Computed values

Crystal  System  Theory  Remark  C_Q (e²qQ/h) of ⁷¹Ga [MHz]
melt-quenched amorphous InGaZnO4 (quench rate 3 K/ps)  Ga atom (bonded to 4 O; 3.58 Å from the defect) at an O vacancy (charge +2; the missing O was bonded to 1 In, 1 Ga and 2 Zn; nearest metals Zn at 2.1 Å, In at 2.2 Å, Zn at 2.3 Å, Ga at 2.6 Å and Ga at 3.6 Å)  LAK on r2SCAN geometries  such values missed their lab check; a learned potential made the glass; includes a lasting rearrangement of the glass  -6.3